formula, system, theory, remark, Arrhenius activation energy for product desorption into the gas phase at 250 °C [eV], log10 of the desorption rate constant of the gaseous product in s⁻¹ at 250 °C
"methylated amorphous SiO2 (a model of SiOCH), with 2.8 Si-CH3 and 1.4 OH per nm²", "reaction O-H* + HfCl4 → O-HfCl3* + HCl, 1.45 nm² cell, gas at 10 Pa", transition-state theory on rev-vdW-DF2//r2SCAN+rVV10, not checked against measurements; one patch of a glass that a learned potential made; the slab may have a lower form, 0.18, 12.2